According to optB88-vdW//rev-vdW-DF2, (CH<sub>3</sub>)<sub>3</sub>CNH<sub>2</sub>* → CH<sub>3</sub>C(CH<sub>2</sub>)(CH<sub>3</sub>)NH<sub>2</sub>* + H* on Rh(111) precovered with 9.9 F/nm² (1.01 nm² cell) (remark: the same calculation in rev-vdW-DF2 missed its lab check on clean surfaces' barriers) has an activation barrier from the adsorbed reactant of 0.70 eV and an energy of the transition state less that on the clean surface, both relative to the gas of -1.07 eV. According to r2SCAN, trigonal trisilicon tetranitride [P31c] (α-Si3N4-type structure, in tension along [2-1-10], other stresses relaxed) (remark: not checked against measurements) has an engineering tensile strain at the peak stress of 18.8 %. At the DD-r2SCAN level, a substitutional S impurity neighboring a substitutional B impurity in diamond (carbon) (in its lowest form at each charge) shows a lowest principal value of the elastic dipole (positive if it expands the crystal) (charge -1, Fermi level at the valence band top) of 5.0 eV, a middle principal value of the elastic dipole (positive if it expands the crystal) (charge -1, Fermi level at the valence band top) of 17.4 eV and a highest principal value of the elastic dipole (positive if it expands the crystal) (charge -1, Fermi level at the valence band top) of 67.9 eV. According to ωB97M-V/SMD//B3LYP-D4, the aqueous cleavage of the In-O bond of In(OH)2(H2O)-OGa(OH)2(H2O) (a cluster model of an oxide of In, Ga, Zn or Sn, such as IGZO or ITO) by H2O2 (keeping its O-O bond) (3 further explicit waters, etchant at 1 mol/L, a path on which the metal first binds the new group) (remark: this method missed its lab check; the change with temperature is unreliable; the metal has fewer neighbors than in many solids, so may react far more easily than its film; the metal may hold too few waters; ωB97M-V's barriers on metals are below measured ones; forms with a further bridge, which can be much lower, were left out) has a Gibbs energy barrier at 80 °C (largest rise from the reactants or any minimum reached first) of 38.8 kJ/mol and a log10 of the Eyring rate per bond in s⁻¹ (80 °C, 1 mol/L of etchant) of 7.1. According to rev-vdW-DF2, solid La2(OtBu)2(C5H5)4 (molecular crystal, space group P21/c, 2 formula units per primitive cell, hypothetical packing copied from the Er analogue) has a density of 1.697 g/cm³, a lattice constant along the unique axis of 15.985 Å and a lowest optical phonon wavenumber at Γ of 12 cm-1. According to HSE06 on r2SCAN geometries, an O atom (bonded to 4 In; 3.87 Å from the defect) at interstitial H (charge +1; as a hydroxyl; nearest metals Ga at 2.5 Å, Ga at 2.6 Å, Ga at 2.6 Å, Zn at 2.7 Å and In at 2.8 Å) in amorphous In-Ga-Zn oxide (In:Ga:Zn = 2:3:1) (remark: such values missed their lab check; a learned potential made the glass) has a quadrupole coupling C_Q of ¹⁷O of -1.73 MHz. At the transition-state theory with Eckart tunneling on CCSD(T)//ωB97X-D3(BJ) level, the gas-phase protolysis Ga(CH3)I2 + HI → GaI3 + CH4 (remark: the same calculation in ωB97M-V missed its lab check on rates; its basis overbinds saddles with such heavy atoms, so the barrier is probably too low) shows a log10 of the rate constant in cm³ molecule⁻¹ s⁻¹ (100 °C, high-pressure limit) of -21.1, a log10 of the rate constant in cm³ molecule⁻¹ s⁻¹ (200 °C, high-pressure limit) of -19.7, a log10 of the rate constant in cm³ molecule⁻¹ s⁻¹ (300 °C, high-pressure limit) of -18.7 and a log10 of the rate constant in cm³ molecule⁻¹ s⁻¹ (400 °C, high-pressure limit) of -17.9. According to HSE06 on r2SCAN+rVV10 geometries, FE-phase HfO<sub>2</sub> (Pca21) with [Sr] = 6.25% of cation sites, compensating [V_O] = 3.12% of O sites and the dopants filling consecutive cation c-planes one by one (stress-free, Hf30Sr2O62 cell, lowest unconstrained path found for polarization reversal in 32 formula units) has a theoretical band gap (at the transition state) of 5.52 eV. According to rev-vdW-DF2, surface decomposition of CH<sub>3</sub>CH<sub>2</sub>CH<sub>2</sub>* to CH<sub>3</sub>CHCH<sub>2</sub>* + H* on the Al termination of NiAl(100) (remark: the barrier may be too low, as DFT didn't follow the whole path) has a C-H distance in the transition state (breaking bond) of 2.02 Å, a magnitude of the transition state's imaginary frequency (rigid slab) of 256 cm-1, a net Bader charge on the adsorbate in the transition state of -0.88 e and a zero-point correction to the forward barrier of -0.16 eV. According to PBEsol, a supported Ru6 cluster on low-cristobalite SiO<sub>2</sub>(101) covered with OSiMe3 at 2.4 groups/nm² and OH at 2.4 groups/nm² (lowest form found, unreacted with the surface) (remark: the same calculation in r2SCAN+rVV10 missed its lab check; may include a change of the surface itself; an atom lies within the surface) has an energy per atom relative to the bulk metal of 3.19 eV and a binding energy per atom against free atoms (positive if bound) of 4.57 eV. At the rev-vdW-DF2 level, MoF5 adsorbed on Mo(110) precovered with 14.3 Al per nm² (1.12 nm² cell) (remark: an adsorbed state may be short-lived; it may split as it lands) shows a net Bader charge on the adsorbate of -3.71 e, a work function change on adsorption of 0.09 eV and a highest harmonic wavenumber of the adsorbate of 412 cm-1. At the r2SCAN on HSE06 geometries level, a S-for-C substitution neighboring a N-for-C substitution in 4H-carborundum (4H polytype, charge 0, spin 1/2, on the hexagonal site of C and the quasi-cubic site of C, about Cs symmetry, nucleus: Si with 4 C at 1.88 to 1.90 Å, 2.75 Å from the atom with the most spin) (remark: probably depends on the cell's size; rough, as it's sensitive to the k-mesh; the isotropic part lacks core polarization) shows an isotropic ²⁹Si hyperfine coupling a of -24.2 MHz and an axial ²⁹Si hyperfine coupling b (A∥ = a + 2b) of -1.62 MHz. At the r2SCAN+rVV10 level, polar orthorhombic (Pca21) HfO2 with Y on 12.5% of the cation sites and compensating vacancies on 3.12% of the O sites, with the dopants filling adjacent cation planes in turn, normal to the polar phase's b axis (stress-free, Hf28Y4O62 cell, uniform polarization reversal through the tetragonal structure) (remark: not checked against measurements; the tetragonal structure is distorted; the reversed state isn't stable) shows a barrier to reach the tetragonal phase of 61.3 meV per formula unit. According to LAK on r2SCAN geometries, an In atom (bonded to 6 O; 2.64 Å from the defect) at interstitial H (charge +1; as a hydroxyl; nearest metals Ga at 2.5 Å, In at 2.6 Å, In at 2.8 Å, In at 3.1 Å and In at 3.3 Å) in amorphous In-Ga-Zn oxide (In:Ga:Zn = 3:2:1) (remark: such values missed their lab check, which had only other elements; a learned potential made the glass) has a quadrupole coupling C_Q of ¹¹⁵In of -60 MHz. At the r2SCAN+rVV10 level, the etch step *Ga + *AsH2 + HBr(g) → *Ga-Br + AsH3(g) (HBr turning AsH2 into AsH3, with its Br going to Ga; once the site has reacted with 2 HBr) on bare In0.5Ga0.5As(110) (1.46 nm² cell) (remark: the alloy is an ordered stand-in) shows a Ga-Br distance at the transition state (a bond that the reaction forms) of 2.55 Å, a As-H distance at the transition state (a bond that the reaction forms) of 1.79 Å, a Br-H distance at the transition state (a bond that the reaction breaks) of 1.72 Å, a As-Ga distance at the transition state (a bond that the reaction breaks) of 3.19 Å and a As-In distance at the transition state (a bond that the reaction breaks) of 2.75 Å. According to r2SCAN ΔSCF on r2SCAN+rVV10 geometries, an O atom (bonded to C; O-C 1.17 Å; one of 3 alike) of intact adsorbed W(CO)6 on bare (10-10) face of GaN (coverage 1.01 per nm²) (remark: its lab check passed, but had no case like this; at best metastable, as a reacted form is lower) has a core-level O 1s binding energy (from the vacuum level of the adsorbate-free surface, calibrated to one measured line) of 538.50 eV. At the r2SCAN level, a P monovacancy neighboring a N-for-P substitution in zinc-blende indium monophosphide [F-43m] (charge -1, C1 symmetry) shows a mean distance from N to 4 In neighbours (for the defect's N, 64-site cell, one k-point) of 2.248 Å and a net spin moment of 0 μB. At the RPBE on rescaled rev-vdW-DF2 geometries level, interstitial O in the Pt(111) subsurface (the most weakly bound atom of an adsorbed layer of 14.8 O atoms/nm² (7 per cell), with the others left on the surface, most stable site up to 2.15 Å deep) (remark: the same calculation in rev-vdW-DF2 missed its lab check on pure metals; a host atom moved far off its site; metastable, as a structure with a displaced host atom lies lower; reference state: metastable, as a structure with a displaced host atom lies over 1 eV lower) shows an energy relative to O on the surface of -0.92 eV. At the PBEsol on r2SCAN+rVV10 geometries level, an isolated slab with 6 metal-atom layers built from bulk ferroelectric Pca21 HfO<sub>2</sub> in the (100) orientation (polar axis c, 1×2 cell, bare, doped with 2 Nd for Hf and 1 O vacancy per 51 Å² cell, dopants in the outermost cation layer) (remark: the same calculation in r2SCAN+rVV10 missed its lab check; the doped film is only metastable; includes a lasting rearrangement of the host; the doped film is only metastable with the dopants in the middle; includes a rearrangement of a face with the dopants in the middle) shows a segregation energy from the film's middle (negative if favorable) of -1.020 eV per Nd. At the RPBE on rescaled r2SCAN geometries level, a free-standing 0.88 nm thick (110) film of tetragonal Os<sub>2</sub>Al<sub>3</sub> [I4/mmm] (4 atomic layers) (remark: this method missed its lab check on elements' work functions) shows a work function of 4.65 eV. According to r2SCAN+rVV10, ZrCl<sub>4</sub> on clean GaSb(110) (coverage 0.63 per nm², intact) has a shortest bond from adsorbate Zr to surface Sb of 3.20 Å and a largest change in Zr-Cl bond length on adsorption of 0.090 Å. According to optB86b-vdW on r2SCAN geometries, vacancy-assisted Ni migration in orthorhombic titanium disilicide [Cmcm] (on Si's site, paired with a vacancy of Si, axes a < c < b) (remark: not checked against measurements) has a solute-vacancy binding energy (positive if they attract) of -0.21 eV. According to HSE06, an As dangling bond (backed by two Ga and one In) with Se in place of the As near the interface of Al2O3 on In0.5Ga0.5As(110) (0.6 Å into the In0.5Ga0.5As from interface 1, the upper (110) face of In0.5Ga0.5As against Al2O3) (remark: one site in one model; one charge is only metastable; this method missed its lab check) has a transition level above valence band of In0.5Ga0.5As (+1/0) of -0.15 eV. According to r2SCAN, a Zn atom (bonded to 4 O at 1.92 to 2.02 Å) in non-crystalline In–Ga–Zn oxide with [In]:[Ga]:[Zn] = 10:1:1 (defect-free, quenched sample 6) (remark: such values missed their lab check; a learned potential made the glass) has a quadrupole coupling C_Q of ⁶⁷Zn of -17.6 MHz and a field-gradient asymmetry η of 0.87.